{"formula": "monolayer CuLaP₂S₆ in the CuInP₂S₆ structure", "case": "coherent switching, fixed cell", "xc": "r2SCAN+rVV10", "remark": "not checked against measurements", "energy barrier for polarization switching [meV per 10-atom cell]": 229.06}
{"formula": "monolayer CuSbP₂S₆ in the CuInP₂S₆ structure", "case": "coherent switching, fixed cell", "xc": "r2SCAN+rVV10", "remark": "not checked against measurements", "energy barrier for polarization switching [meV per 10-atom cell]": 176.77}